Simulation summary

[PBE] NbReSi4 (space group C2/m): density of states within about 0.2 eV of the Fermi level = 0.190 states/eV per atom
[SevenNet-0 (machine-learned potential)] Hf5CN4 (space group R-3m), -1.5% biaxial strain in the (0001) plane: energy relative to the unstrained cell = 6.119 meV/atom, mean in-plane stress, positive in tension = -5.558 GPa
[PBEsol] LiFe2ZnAs2 (space group P4mm), under uniaxial strain of +2% in the [001] direction: density of states within about 0.2 eV of the Fermi level = 0.635 states/eV per atom, energy relative to the unstrained cell = 3.141 meV/atom, uniaxial stress, positive in tension = 3.067 GPa
[SevenNet-l3i5 (machine-learned potential)] HfVSe4 (space group Pc), (001) biaxial strain, ε = -0.75%: energy relative to the unstrained cell = 0.740 meV/atom, mean in-plane stress, positive in tension = -0.716 GPa
[GLLB-SC] TaSbO5 (space group Pm): mean electron mass = 0.53 m_e
[PBEsol] Ni3Ag3In2 (space group R3m), at 3 GPa: volume = 14.8 Å³/atom
[PBE] ordered Sn0.5Si0.5C (space group I-42d): lattice constant a = 4.744 Å, lattice constant c = 9.314 Å, density = 5.412 g/cm³, mean distance to the nearest neighbour = 1.980 Å
[PBEsol] Ga2InP3 (space group P3m1), -2.25% biaxial strain in the (0001) plane, other dimensions held (remark: doubtful): mean electron mass = 0.38 m_e
[LDA] 2H-gallium monoarsenide, under uniaxial strain of -1.5% in the [11-20] direction: mean transverse strain = 0.349 %
[PBEsol] K2BiNbO6 (space group Fm-3m): bulk modulus = 148 GPa
[PBE] W4VN5 (space group I4/m), pressurized to 1.5 GPa (remark: doubtful): density of states within about 0.2 eV of the Fermi level = 0.526 states/eV per atom, largest spin moment on one atom = 1.650 μB
[PET-OMAD-S+D3(BJ) (machine-learned potential)] Al4N3F3 (space group C2): volume = 9.6 Å³/atom
[PBE] ordered Ga0.75Al0.25As (space group Pm), applied [001]–[100] shear of +4.5%: energy relative to the unstrained cell = 4.802 meV/atom, shear stress = 1.428 GPa
[rev-vdW-DF2] boron nitride (space group Fmm2), (010) biaxial strain, ε = +4.5%: lattice constant a = 2.627 Å, lattice constant b = 6.609 Å, lattice constant c = 4.543 Å, density = 2.090 g/cm³, mean distance to the nearest neighbour = 1.515 Å, shortest distance from N to its first shell of neighbours = 1.515 Å; vs experimental value: unstrained BN (cubic, F-43m): density 3.5 g/cm³ (298 K)
[PBE] Hf3Se5Te, free-standing 2D crystal: ionization energy = 5.07 eV
[PBEsol] NiCu (space group P-6m2): density = 9.436 g/cm³, mean distance to the nearest neighbour = 2.464 Å, lattice constant a = 2.464 Å, lattice constant c = 4.092 Å, shortest distance from Ni to another atom = 2.464 Å